Hf1 Pd1 Sn1 [P6₃mc], Mo atom occupying a Hf lattice site, 1 in 12 by MACE-MPA-0 (machine-learned potential) → substitutional energy 2.6 eV
Ba3 Cu4 P4 [P-3m1], neutral interstitial P, 33-atom cell by hybrid DFT (HSE06) → DOS near EF (about ±0.4 eV) 0.216 states/eV per atom